o-HfO2 (Pca2₁, polar), (011) film, biaxial strain ε = -1%, lowest-lying unconstrained +P to −P path found, 32 f.u. / HSE06 on r2SCAN+rVV10 geometries (remark: not checked against measurements) / switching barrier: 33.4 meV per formula unit
Gd,Ce-codoped polar orthorhombic (Pca2_1) Hf0.5Zr0.5O2 with Gd on 6.25% and Ce on 3.12% of the cation sites and compensating vacancies on 1.56% of the O sites, zero stress, single Zr15Hf14Gd2CeO63 SQS, lowest-energy unconstrained switching path found, 32 f.u. reversed / HSE06 on r2SCAN+rVV10 geometries (remark: not checked against measurements) / switching barrier: 32.6 meV per formula unit
wurtzite Al0.67Sc0.33N co-doped with Zn (4.17% of cation sites) and Ti (4.17% of cation sites), zero pressure, single Al28Sc16Ti2Zn2N48 SQS realization, uniform (no nucleation or domain walls) switching through the layered hexagonal structure / DFT-PBEsol (remark: not checked against measurements; probably an upper bound) / switching barrier: 34.7 meV per formula unit
Lu-substituted wurtzite Ga0.75Sc0.25N (16.7% cation-site substitution), zero stress, single Ga28Sc12Lu8N48 SQS, lowest-energy unconstrained switching path found, 48 f.u. reversed / DFT (LDA) (remark: not checked against measurements) / switching barrier: 64.6 meV per formula unit
Pca2₁ ZrO2 with 9.38% Mg on cation sites, compensated by vacancies on 4.69% of O sites, zero stress, single Zr29Mg3O61 SQS, lowest-energy unconstrained switching path found, 32 f.u. reversed / r2SCAN+rVV10 (remark: not checked against measurements; a more distorted form of the stress-free polar phase is lower; its saddle is one of uniform reversal) / switching barrier: 14.3 meV per formula unit
Pca2₁ Hf0.75Zr0.25O2 with an uncompensated oxygen-vacancy concentration of 1.56% of the O sublattice, zero stress, single Hf24Zr8O63 SQS, lowest-energy unconstrained switching path found, 32 f.u. reversed / HSE06 on r2SCAN+rVV10 geometries (remark: not checked against measurements; a path that begins at a vacancy wasn't tried) / switching barrier: 69.0 meV per formula unit
polar o-ZrO2 co-doped on the cation sublattice with Gd (12.5%) and Nb (12.5%), 0 GPa, one Zr24Gd4Nb4O64 quasirandom supercell, spatially uniform +P to −P switching, cross-plane oxygen motion through Pbcm / DFT-r2SCAN (remark: not checked against measurements) / switching barrier: 120.8 meV per formula unit / energy of the reversed state relative to the start, with the dopants left in place: 1.1 meV per formula unit / spontaneous polarization (half the charge switched along c): 69.6 μC/cm²
Gd,Ti-codoped polar orthorhombic (Pca2_1) Hf0.5Zr0.5O2 with Gd on 12.5% and Ti on 6.25% of the cation sites and compensating vacancies on 3.12% of the O sites, zero stress, single Hf13Zr13Gd4Ti2O62 SQS, lowest-energy unconstrained switching path found, 32 f.u. reversed / DFT (LDA) (remark: not checked against measurements; the polar phase is strongly distorted) / switching barrier: 64.8 meV per formula unit
Pca2₁ Hf0.5Zr0.5O2 with 6.25% Ti on the cation sites, (111) layer under equibiaxial strain of +2%, one Hf15Zr15Ti2O64 special quasi-random cell, domain-wall-free switching with interchange of spacer and polar sublayers / HSE06 on r2SCAN+rVV10 geometries (remark: not checked against measurements; may be too low, as this method's own top may lie elsewhere; another path to the same state is lower) / switching barrier: 11.1 meV per formula unit
La-substituted wurtzite Al0.83Sc0.17N (2.08% cation-site substitution), zero pressure, single Al39Sc8LaN48 SQS realization, uniform (no nucleation or domain walls) switching through the layered hexagonal structure / DFT (LDA) (remark: not checked against measurements) / switching barrier: 129.9 meV per formula unit / energy of the reversed state relative to the start, with the dopants left in place: 2.4 meV per formula unit / spontaneous polarization (half the charge switched along c): 123.3 μC/cm²
cation-deficient wurtzite GaN with 6.25% of cation sites vacant to compensate Ti on 18.8% of cation sites, zero stress, single Ga36Ti9N48 SQS, lowest-energy unconstrained switching path found, 48 f.u. reversed / DFT-r2SCAN (remark: not checked against measurements) / switching barrier: 90.9 meV per formula unit
Pca2₁ Hf0.5Zr0.5O2 with 6.25% Sc on cation sites, compensated by vacancies on 1.56% of O sites, (001) thin film, in-plane biaxial strain +2%, one Hf15Zr15Sc2O63 quasirandom supercell, homogeneous ferroelectric switching along the Pbcm path in which O²⁻ penetrates the cation planes / HSE06 on r2SCAN+rVV10 geometries (remark: not checked against measurements) / switching barrier: 188.4 meV per formula unit
ZnO in the wurtzite structure, (0001) film strained biaxially by -3%, single-domain switching through the nonpolar layered hexagonal structure / DFT-PBEsol (remark: not checked against measurements) / switching barrier: 442.9 meV per formula unit
cation-deficient wurtzite GaN with 2.08% of cation sites vacant to compensate Ge on 6.25% of cation sites, zero pressure, single Ga44Ge3N48 SQS realization, uniform (no nucleation or domain walls) switching through the layered hexagonal structure / DFT (LDA) (remark: not checked against measurements) / switching barrier: 446.0 meV per formula unit / energy of the reversed state relative to the start, with the dopants left in place: -0.1 meV per formula unit / spontaneous polarization (half the charge switched along c): 137.1 μC/cm²
Sc-substituted wurtzite AlN (33.3% cation-site substitution), (0001)-oriented film at -3% biaxial strain, single Al32Sc16N48 special quasirandom structure, lowest unconstrained polarization-switching path found for 48 formula units / DFT-r2SCAN (remark: not checked against measurements) / switching barrier: 63.2 meV per formula unit
Y-substituted wurtzite AlN (16.7% cation-site substitution), (0001)-oriented film at 0% biaxial strain, single Al40Y8N48 special quasirandom structure, lowest unconstrained polarization-switching path found for 48 formula units / HSE06 on r2SCAN+rVV10 geometries (remark: not checked against measurements) / switching barrier: 56.1 meV per formula unit
Pca2₁ ZrO2 with 9.38% Ce on the cation sites, stress-free cell, one SQS of composition Zr29Ce3O64, uniform +P to -P reversal, polar ↔ spacer layers / HSE06 on r2SCAN+rVV10 geometries (remark: not checked against measurements) / switching barrier: 25.5 meV per formula unit
polar orthorhombic (Pca21) HfO2 with Sn on 6.25% of the cation sites and uncompensated vacancies on 3.12% of the O sites, stress-free, one quasi-random Hf30Sn2O62 cell, uniform polarization reversal through the tetragonal structure / r2SCAN+rVV10 (remark: not checked against measurements; the tetragonal structure is distorted) / switching barrier: 80.7 meV per formula unit / energy of the reversed state relative to the start, with the dopants left in place: 59.3 meV per formula unit / spontaneous polarization (half the charge switched along c): 45.7 μC/cm²
polar orthorhombic (Pca21) Hf0.5Zr0.5O2 with Y on 6.25% of the cation sites and compensating vacancies on 1.56% of the O sites, (111) film at +2% biaxial strain, one quasi-random Hf15Zr15Y2O63 cell, lowest unconstrained path found for polarization reversal in 32 formula units / DFT-r2SCAN (remark: not checked against measurements) / switching barrier: 18.5 meV per formula unit
polar orthorhombic (Pca21) ZrO2 with Sc on 6.25% of the cation sites and compensating vacancies on 1.56% of the O sites, stress-free, one quasi-random Zr30Sc2O63 cell, lowest unconstrained path found for polarization reversal in 32 formula units / DFT-PBEsol (remark: not checked against measurements; its saddle is one of uniform reversal) / switching barrier: 27.7 meV per formula unit
polar orthorhombic (Pca21) ZrO2 with Ce on 12.5% of the cation sites, with the dopants filling adjacent cation planes in turn, normal to the polar phase's c axis, stress-free, Zr28Ce4O64 cell, uniform polarization reversal with the polar and spacer layers swapping roles / HSE06 on r2SCAN+rVV10 geometries (remark: not checked against measurements) / switching barrier: 18.3 meV per formula unit
AlN in the wurtzite structure, (0001) film strained biaxially by -3%, single-domain switching through the nonpolar layered hexagonal structure / DFT-r2SCAN (remark: not checked against measurements) / switching barrier: 707.1 meV per formula unit
polar orthorhombic (Pca21) ZrO2 with Al on 6.25% of the cation sites and compensating vacancies on 1.56% of the O sites, (111) film at +1% biaxial strain, one quasi-random Zr30Al2O63 cell, uniform polarization reversal with oxygen crossing the cation planes, through Pbcm / HSE06 on r2SCAN+rVV10 geometries (remark: not checked against measurements) / switching barrier: 172.1 meV per formula unit
polar orthorhombic (Pca21) ZrO2 with Sc on 12.5% of the cation sites and Ta on 12.5% of the cation sites, stress-free, one quasi-random Zr24Sc4Ta4O64 cell, uniform polarization reversal with oxygen crossing the cation planes, through Pbcm / HSE06 on r2SCAN+rVV10 geometries (remark: not checked against measurements) / switching barrier: 158.0 meV per formula unit